Computed values

Compound  Space group  Functional  States at the Fermi level [per eV per atom]
Cu3YSi2  C2/m  DFT-r2SCAN  0.25